| Formula | Space group | System | Method | Remark | Result |
|---|---|---|---|---|---|
| ScInSiGeO7 | P1, triclinic | - | DFT (PBE) | - | volume per atom 12.6 Å³/atom |
| MoSeTe | P63mc, hexagonal | Cr incorporated on the Mo sublattice, Cr doping level: 12.5% | DFT-LDA | doubtful | theoretical largest gap near E_F 0.518 eV; theoretical energy gap between occupied and unoccupied states 0.518 eV |